At the r2SCAN+rVV10 level, C8H17N3O5 (P21, #4) shows a V/N of 8.3 Å³ per atom.
At the DFT (r2SCAN) level, Sc3Rh4Ga2 (P-3m1, #164) shows a V/N of 15.6 Å³ per atom.
According to DFT (r2SCAN), Y2RhPtSi4 (Amm2, #38) has a V/N of 17.9 Å³ per atom.
According to DFT (r2SCAN), Fe2Sc3B2N3 (I4/mmm, #139) has a V/N of 10.4 Å³ per atom.